{"formula": "Fm-3m TaN(100)/P6_3/mmc MoS2(0001) interface", "xc": "r²SCAN+rVV10", "shortest nearest-neighbor distance across the interface [Å]": 2.66, "interface dipole [eV]": -1.61}
{"formula": "Pbam Ru5Si3(010) on P4/nmm LaOCl(001)", "xc": "r²SCAN+rVV10", "remark": "this method failed a lab check: work of separation", "W_sep [J/m²]": 0.58}
{"formula": "V2Ga5 on Ga2AsSb(001)", "xc": "r2SCAN", "interface energy E_int [J/m²]": 0.92}
{"formula": "V(110) on LaAlO3(10−10) (rhombohedral perovskite structure)", "xc": "r²SCAN+rVV10", "remark": "the interface didn't stay intact", "interlayer distance at the interface [Å]": 1.19}
{"formula": "I-42d CuBSe2(101) with a Fm-3m NiSi2(110) overlayer", "xc": "r²SCAN+rVV10 with HSE06 band edges", "remark": "this method failed a lab check: a barrier's change between two metals on one substrate", "electron barrier height [eV]": 1.73, "hole barrier height [eV]": 0.62}
{"formula": "InAlAs (In content 12.5%)/InAlP (In content 87.5%) heterojunction on GaAs0.6875Sb0.3125(001)", "xc": "HSE06 with spin–orbit coupling", "conduction band offset ΔEc (positive if lower in In0.125Al0.875As) [eV]": -0.241, "valence band offset ΔEv (positive if lower in In0.875Al0.125P) [eV]": 0.089, "theoretical Eg(In0.125Al0.875As) [eV]": 1.831, "theoretical Eg(In0.875Al0.125P) [eV]": 1.679}
{"formula": "ZrSi/Ge(001)", "xc": "r2SCAN", "interface energy E_int [J/m²]": 0.85}
{"formula": "I4/mmm Ba4Sb2O(001)/Pmc2_1 InGaN2(010) [wurtzite (10-10)] heterojunction", "xc": "r²SCAN+rVV10 with HSE06 band edges", "valence band offset ΔEv (positive if lower in InGaN2) [eV]": 1.03, "conduction band offset ΔEc (positive if lower in InGaN2) [eV]": 0.39}
{"formula": "P4_2/nmc HfO2(001)/Pnma CaSnO3(010) heterojunction", "xc": "r²SCAN+rVV10 with HSE06 band edges", "valence band offset ΔEv (positive if lower in CaSnO3) [eV]": -0.03, "conduction band offset ΔEc (positive if lower in CaSnO3) [eV]": 2.06}
{"formula": "Ibam Ba2ZnSb2(110) on P4/mmm Ca3BN3(100)", "xc": "r²SCAN+rVV10", "W_sep [J/m²]": 0.77, "shortest nearest-neighbor distance across the interface [Å]": 2.59, "interface dipole [eV]": 0.73}
{"formula": "ZnSSe (Se content 37.5%)/ZnSTe (Te content 12.5%) heterojunction on ZnS0.875Te0.125(110)", "xc": "HSE06 with spin–orbit coupling", "conduction band offset ΔEc (positive if lower in ZnS0.625Se0.375) [eV]": -0.027, "valence band offset ΔEv (positive if lower in ZnS0.875Te0.125) [eV]": -0.221, "theoretical Eg(ZnS0.625Se0.375) [eV]": 2.869, "theoretical Eg(ZnS0.875Te0.125) [eV]": 2.621}
{"formula": "film of Ru(0001) on HfO2(−111) (baddeleyite type)", "xc": "r²SCAN+rVV10", "remark": "this method failed a lab check: a work of adhesion's change between two substrates", "W_sep [J/m²]": 1.54, "adhesion work (no more than twice the surface energy of the metal) [J/m²]": 1.54, "contact angle θ [degrees]": 122}
{"formula": "EuSi2 on Si(001)", "xc": "r2SCAN", "interface energy E_int [J/m²]": 1.22}
{"formula": "Sn3Mo in contact with amorphous Al2O3", "xc": "r2SCAN", "remark": "a learned potential made the glass", "Φm of the separated electrode [eV]": 4.270, "unrelaxed Wad [J/m²]": 0.400}
{"formula": "I-42d MgGeAs2(001)/I-42d CuAlTe2(001) heterojunction, lattice match 2", "xc": "r²SCAN+rVV10", "remark": "not checked against measurements", "valence band offset ΔEv (positive if lower in CuAlTe2) [eV]": -0.72, "conduction band offset ΔEc (positive if lower in CuAlTe2) [eV]": -1.06}
{"formula": "amorphous Ba0.6Ti0.4O1.4 gate dielectric on 4H-SiC", "xc": "dielectric-dependent PBE0", "remark": "a learned potential made the glass", "theoretical dielectric film band gap (Eg) [eV]": 5.629}
{"formula": "film of Ir(111) on rhombohedral trifluoride-type AlF3(11−20)", "xc": "r²SCAN+rVV10", "remark": "this method failed a lab check: a work of adhesion's change between two substrates", "W_sep [J/m²]": 0.29, "adhesion work (no more than twice the surface energy of the metal) [J/m²]": 0.29, "contact angle θ [degrees]": 154}
{"formula": "Tl/ZnO(0001)", "xc": "r²SCAN with HSE06 band edges", "remark": "this method failed its lab check", "electron barrier height [eV]": -0.49, "hole barrier height [eV]": 2.99}
{"formula": "Fm-3m HfO2(111)/P3_121 BaZnO2(0001) interface", "xc": "r²SCAN+rVV10", "W_sep [J/m²]": 1.45, "shortest nearest-neighbor distance across the interface [Å]": 1.89, "interface dipole [eV]": 0.36}
{"formula": "largely disordered La3Cu in contact with amorphous Al2O3, interfacial oxygen 4.5 nm⁻²", "xc": "r2SCAN", "remark": "a learned potential made the glass", "Φm of the separated electrode [eV]": 2.829}
{"formula": "H as an interstitial at the interface of Ge on Si0.25Ge0.75(001)", "case": "1.59×10¹⁴ per cm²", "xc": "r2SCAN", "remark": "the alloy is an ordered stand-in", "segregation energy from bulk Si0.25Ge0.75 [eV]": 0.07, "E_seg (from bulk Ge) [eV]": -0.07, "energy of transfer from bulk Si0.25Ge0.75 to bulk germanium [eV]": 0.14}
{"formula": "P6_3/m AcCl3(10-10) with a P6_3/mmc Ta2AlC(0001) overlayer", "xc": "r²SCAN+rVV10 with HSE06 band edges", "remark": "this method failed a lab check: a barrier's change between two metals on one substrate", "electron barrier height [eV]": 1.83, "hole barrier height [eV]": 4.45}
{"formula": "Pnma SrZrO3(010)/Pnma SrRuO3(010) interface", "xc": "r²SCAN+rVV10", "remark": "it rests on a soft mode; an idealized interface; this method failed its lab check", "reciprocal of the relaxed-ion interface capacitance per unit area [m²/F]": 0.7, "relaxed-ion interfacial contribution to the equivalent oxide thickness [Å]": 0.3}
{"formula": "I-42m V3S(100) on F-43m GaN(110)", "xc": "r²SCAN+rVV10", "shortest nearest-neighbor distance across the interface [Å]": 2.03, "interface dipole [eV]": -0.48}